DFT results

formula, system, theory, remark, interatomic distance between the newly bonded O and H atoms in the product [angstrom]
"Si2N2O (amorphous, surface groups per nm²: 1.7 NH2, 3.4 OH, 3.4 NH)", "etch step (*O)SiF3 + H2O(g) → *OH + SiF3(OH)(g) (H2O breaking the last Si-O back bond; once the site has reacted with 2 HF; the site also has a dative bond to *NH2), at the Si initially bonded to F at 1.64, 1.64 and 1.67 Å, N at 1.74 Å and O at 1.77 Å, breaking its 1.77 Å bond, 1.18 nm² cell", r²SCAN+rVV10, "its edge-sharing tetrahedra may be unusually reactive; one patch of a glass that a learned potential made; one site of one small amorphous model; other bonds change too; the reference surface relaxed to a lower form; the surface is metastable, as it has a lower form", 1.00